compound; case; theory; remark; monolayer thickness (from the uncoated surface's top atom to the molecules', not counting H) [Å]
bare Ir(111); ordered monolayer of the carboxylic acid C13H10O2 (R-COOH → RCOO* + ½ H2, R = biphenyl-4-yl), 4.49 molecules per nm², 2 per cell; rev-vdW-DF2; this kind of calculation missed its lab check; 11.3
clean (10-10) facet of AlN; ordered monolayer of the thiol C10H5F17S (R-SH → RS* + H*, R = 1H,1H,2H,2H-perfluorodecyl, H* on a surface anion), 3.24 molecules per nm², 1 per cell; rev-vdW-DF2; this kind of calculation missed its lab check; 13.2